{"formula": "PtY2 (100) surface", "sg": "Pnma", "case": "terminated by Y over Pt", "xc": "r2SCAN", "work function Φ [eV]": 2.8}
{"formula": "Bi5InLa2 (010) surface", "sg": "Cmmm", "case": "terminated by Bi (out of InBi3) over La", "xc": "r2SCAN+rVV10", "work function Φ [eV]": 4.2}
{"formula": "InYbBa2Se5 (001) surface", "sg": "Cmc2_1", "case": "terminated by Se over Ba", "xc": "r2SCAN+rVV10", "work function Φ [eV]": 5.3}
{"formula": "Ti2Se3 (0001) surface", "sg": "R-3", "case": "terminated by 3 Se over 3 Ti", "xc": "r2SCAN", "work function Φ [eV]": 5.3}
{"formula": "Sc5Al", "sg": "Cmmm", "case": "(010) surface, ending in ScAl over Sc", "xc": "r2SCAN", "work function Φ [eV]": 3.1}
{"formula": "SnPdEr (101) surface", "sg": "Pnma", "case": "terminated by Er2PdSn over PdSn", "xc": "r2SCAN", "work function Φ [eV]": 3.5}
{"formula": "In2Zr5C3 (0001) surface", "sg": "R-3m", "case": "terminated by Zr over C", "xc": "r2SCAN", "work function Φ [eV]": 4.5}
{"formula": "MgCaBa4 (001) surface", "sg": "P4/mmm", "case": "terminated by Ba over Ca", "xc": "r2SCAN", "work function Φ [eV]": 2.3}
{"formula": "AgAsS", "sg": "Pnma", "case": "(010) surface, ending in AgAsS over AgAsS", "xc": "r2SCAN", "work function Φ [eV]": 5.2}
{"formula": "Bi2Tl (10-11) surface", "sg": "P6/mmm", "case": "terminated by Bi over Tl", "xc": "r2SCAN+rVV10", "work function Φ [eV]": 3.9}
{"formula": "PtIrY2Si4 (011) surface", "sg": "Amm2", "case": "terminated by half a layer of Y over Si and Pt", "xc": "r2SCAN", "work function Φ [eV]": 4.2}
{"formula": "Ta4Sr3O12 (310) surface", "sg": "Im-3", "case": "terminated by SrTa2O2 over 2 O", "xc": "r2SCAN", "work function Φ [eV]": 2.6}
{"formula": "half-Heusler NiMnSb (100) surface", "case": "terminated by half a layer of Ni over MnSb", "xc": "r2SCAN", "work function Φ [eV]": 4.1}
{"formula": "Cu2MgSnTe4", "sg": "P-42m", "case": "(001) surface, ending in half a plane of Cu over 2 Te", "xc": "r2SCAN+rVV10", "work function Φ [eV]": 4.9}
{"formula": "CrAg3F7 (110) surface", "sg": "Cm", "case": "terminated by AgF over F, Ag and F", "xc": "r2SCAN", "work function Φ [eV]": 7.3}
{"formula": "W17O47 (001) surface", "sg": "P2/m", "case": "terminated by W over O and O", "xc": "r2SCAN", "work function Φ [eV]": 5.2}
{"formula": "TlCa3 (111) surface", "sg": "Fm-3m", "case": "terminated by half a layer of Ca over Ca and Tl", "xc": "r2SCAN", "work function Φ [eV]": 2.8}
{"formula": "ZnCu2GeTeS3 (010) surface", "sg": "Cm", "case": "terminated by Cu over S", "xc": "r2SCAN", "work function Φ [eV]": 5.5}
{"formula": "Ba6Si2O (001) surface", "sg": "P2_1/c", "case": "terminated by O over 2 Ba", "xc": "r2SCAN", "work function Φ [eV]": 2.0}
{"formula": "Pd4Si", "sg": "Cmmm", "case": "(001) surface, ending in Pd2Si over 2 Pd", "xc": "r2SCAN", "work function Φ [eV]": 5.1}
{"formula": "V2Si", "sg": "Pnma", "case": "(001) surface, ending in V over Si", "xc": "r2SCAN", "work function Φ [eV]": 4.5}
{"formula": "Co6ScGe4 (0001) surface", "sg": "P-6m2", "case": "terminated by ScCo3Ge over Co3Ge3", "xc": "r2SCAN", "work function Φ [eV]": 4.1}
{"formula": "CdCu2GeTeSe3 (20-1) surface", "sg": "Cm", "case": "terminated by Te over 2 Cu", "xc": "r2SCAN+rVV10", "work function Φ [eV]": 5.5}
{"formula": "Heusler AlHfCu2 (111) surface", "sg": "Fm-3m", "case": "terminated by half a layer of Cu over Al", "xc": "r2SCAN", "work function Φ [eV]": 4.1}